DFT results

With r2SCAN+rVV10, we obtain for trigonal Rh2BiTe3 (P-3m1, No. 164) a nearest neighbours (Rh–Te) of 2.63 Å and a nearest neighbours (Bi–Rh) of 2.74 Å.
With DFT-HSE06, we obtain for monoclinic ZnFrBr3 (C2/m, No. 12) a calculated least direct gap of 4.84 eV, a calculated band gap with spin-orbit coupling of 4.69 eV and a calculated least direct gap with spin-orbit coupling of 4.69 eV.
With DFT-r2SCAN, we obtain for tetragonal Nb2BaAs2 (I4/mmm, No. 139) an absorption of a small sphere in water (400 to 700 nm) of 13 μm²/μm³ and an absorption of a small sphere in water (700 to 1350 nm) of 7.4 μm²/μm³.
Calculations on monoclinic RhFe2Br8 (Cm, No. 8) with r2SCAN+U+rVV10 yield a distance to the next valence band of its spin of 0.00 eV.